{"formula": "Co (0001), bare", "case": "reaction CoCp2 → C10H9Co* + H* (by C-H scission; CoCp2 = bis(cyclopentadienyl)cobalt) at a full inhibitor layer of aniline (bound by aniline → C6H6N* + ½ H2; 2.0 per nm²), less one molecule per cell,, 10 Pa gas pressure, 1.47 nm² cell", "xc": "transition-state theory on r2SCAN+rVV10", "remark": "not checked against measurements; an unconfirmed saddle; assumes that the H is carried off; its electronic state is in doubt; with estimated vibrations", "log10 of the net rate per site in s⁻¹ at 150 °C, for this reaction in the absence of competing ones": 4.3, "log10 of the net rate per site in s⁻¹ at 250 °C, for this reaction in the absence of competing ones": 4.2, "log10 of the net rate per site in s⁻¹ at 350 °C, for this reaction in the absence of competing ones": 3.9}
{"formula": "initially bare RuAl(110), after adsorbing 1.0 I per nm²", "case": "reaction I(g) → I(surface), 1.00 nm² cell", "xc": "r2SCAN+rVV10", "remark": "this method missed its lab check; its electronic state is in doubt; r2SCAN+rVV10's magnetism here may be an artefact", "mean reaction energy between zero coverage and this coverage [eV]": -3.36}
{"formula": "transfer of one hydrogen atom from adsorbed MoO(NH₃)Cl₂ to the Mo/N-terminated β-Mo₂N(001) surface to leave adsorbed MoO(NH₂)Cl₂", "xc": "rev-vdW-DF2", "N-H bond length in the transition state (breaking bond) [angstrom]": 1.29, "ν‡ (magnitude of the imaginary frequency, fixed slab) [cm^-1]": 1033, "net Bader charge of the adsorbate at the transition state [e]": -1.13, "E_ZPE(TS) − E_ZPE(IS) [eV]": -0.16}
{"formula": "(2×1)-reconstructed Si(100) surface with each dimer atom capped by a single F", "case": "etch step F2(g) → F (on a further Si and a further Si) + F (on a further Si), with the surface's Si-Si parted (the first reaction of F2 near the Si-O back bond of (*O)2(*SiF)SiF; O inserted in two of its back bonds), computational cell spanning 1.18 nm² in the surface plane", "xc": "HSE06-D3(BJ)//r2SCAN+rVV10", "remark": "its k-points omit Γ, so the gap may be too wide", "calculated Eg of the thin slab before reaction, surface states included [eV]": 2.03, "energy of the highest occupied state of the initial slab, referenced to vacuum [eV]": -7.17, "slab LUMO energy vs. vacuum before the reaction step [eV]": -5.15, "calculated band gap of the thin slab with adsorbed products, including surface states [eV]": 1.91}
{"formula": "bare Cu(111)", "case": "HfCl4 adsorbed on a full inhibitor layer of methanesulfonic acid (bound by MeSO3H → CH3SO3* + ½ H2; 5.4 per nm²), 1.48 nm² cell, gas at 10 Pa", "xc": "transition-state theory on optB88-vdW//r2SCAN+rVV10", "remark": "not checked against measurements; the reference layer relaxed to a lower form; with estimated vibrations", "log10 of the fractional coverage of physisorbed or chemisorbed intact molecules in equilibrium with the gas at 250 °C, not counting reactions": -2.1}
{"formula": "freestanding HfO₂ membrane with (1̄11) faces and 6 cation layers, derived from the monoclinic P21/c polymorph", "case": "bare, doped with 1 Ta for Hf and 1 N for O per 44 Å² cell, dopants in the second cation layer", "xc": "LDA on r2SCAN+rVV10 geometries", "remark": "not checked against measurements", "solution energy (taking up monoclinic TaON and giving off monoclinic HfO2) [eV per Ta]": 0.316, "doping-induced shift of the dopant-side vacuum level relative to the far-side vacuum level [eV]": 0.13}
{"formula": "thermal ALD cycle WOCl₄ → purge → SiH₃CH₃ → purge for WSi₂ on Si-terminated WSi₂(112) of the tetragonal phase", "case": "doses: 10 Pa for 2 s then 100 Pa for 10 s, with 5 s purges", "xc": "a mean-field microkinetic model on r2SCAN+rVV10//rev-vdW-DF2 (worse than guessing on published processes)", "remark": "this model missed its lab check; some by-products' volatility is assumed; saturation is unsure, as dense layers rebuild the surface; no growth of WSi2, with solid C favoured; that may be false, as this functional puts deposition too far uphill; not yet steady", "net number of Si atoms deposited per unit area per cycle at 300 °C [atoms/nm²]": 0.015, "net number of W atoms deposited per unit area per cycle at 300 °C [atoms/nm²]": 0.00}
{"formula": "theta-Al₂O₃", "case": "Mg-on-Al substitution next to interstitial H, energetically preferred configuration in each charge state", "xc": "HSE", "remark": "the supercell may bias an open shell's anisotropy; not checked against measurements", "∂E^f/∂ε_biax, (001) plane, tensile ε > 0, q = +1, EF = VBM [meV/%]": -182, "slope of defect formation energy vs. tensile strain, uniaxial stress along [100], charge +1, Fermi level at the valence band edge [meV/%]": -65}